Q: What does LAK give for a (010)-oriented surface of monoclinic BaPCl (Cc, monoclinic) (4.7 Å thick film)?
A: The valence band maximum below the vacuum level is 3.92 eV.

Task: estimate the DFT (LDA) result for a two-dimensional structure of monoclinic BiSbSeTe2 (C2/m, monoclinic) (2-layer stack).
Answer: valence band maximum below the vacuum level 5.18 eV